Calculated properties

[DFT-r2SCAN] HfNbWC3 (11-20) surface (No. 156), 6.3-Å-thick slab: N(E) within ~0.2 eV of EF = 0.483 states/eV per atom
[DFT-PBEsol] Mg2LaSnGe (100) surface (No. 107), 8.8-Å-thick slab: N(E) within ~0.2 eV of EF = 0.660 states/eV per atom
[mBEEF] Fe3Ni (Immm), (010) surface, 9.8 Å film: N(E) within ~0.2 eV of EF = 0.751 states/eV per atom, spin polarization near the Fermi level = -59.68 %, largest on-site spin moment = 2.928 μ_B
[HSE06+D3(BJ)] zirconium ditelluride (ZrTe2) (No. 166): N(E) within ~0.2 eV of EF = 0.145 states/eV per atom
[DFT-HSE06] MnFe2Ni2 (110) surface (No. 123), 6.9-Å-thick slab: N(E) within ~0.2 eV of EF = 0.213 states/eV per atom, spin polarization near the Fermi level = 26.15 %, largest on-site spin moment = 4.344 μ_B
[SG4] TaRu5Si4 (P4/mmm), (101) surface, 11.4 Å film: N(E) within ~0.2 eV of EF = 0.459 states/eV per atom
[DFT-PBEsol] CuPtSb (F-43m), (110) surface, 8.6 Å film: N(E) within ~0.2 eV of EF = 0.508 states/eV per atom
[DFT-r2SCAN] Ti4CrGa3 (100) surface (No. 139), 6.4-Å-thick slab: N(E) within ~0.2 eV of EF = 1.020 states/eV per atom